DFT-r2SCAN gives Cu3P8S6Cl3 (Pnma, No. 62) a hole effective mass along the b axis of 0.97 mₑ, an effective hole mass along the crystallographic c axis of 2.1 mₑ and a hole effective mass along [100] of 2.3 mₑ.

r²SCAN+rVV10 predicts that Rb3AgPu2S6 (C2/m, No. 12) has an effective mass of holes at an angle of 8° to [10−1] of 1.7 mₑ, a hole effective mass along the b axis of 3.0 mₑ and an effective hole mass mh parallel to [101] of 17 mₑ.